{"compound": "titanium copper germanide Ti3Cu4Ge2", "space_group": "P-62m", "method": "MACE-MPA-0 (machine-learned potential)", "Hill-averaged shear modulus GH [GPa]": 61.37, "Young's modulus E in the Hill approximation [GPa]": 160.3, "elastic constant C11 [GPa]": 210.3, "elastic constant C12 [GPa]": 88.06, "elastic constant C13 [GPa]": 113.5, "elastic constant C33 [GPa]": 189.2}
{"compound": "AsCrF6", "space_group": "R-3", "method": "PET-OMat-S (machine-learned potential)", "Hill-averaged shear modulus GH [GPa]": 27.78, "Young's modulus E in the Hill approximation [GPa]": 63.53, "elastic constant C11 [GPa]": 62.46, "elastic constant C12 [GPa]": -4.99, "elastic constant C13 [GPa]": 23.34, "elastic constant C33 [GPa]": 72.50}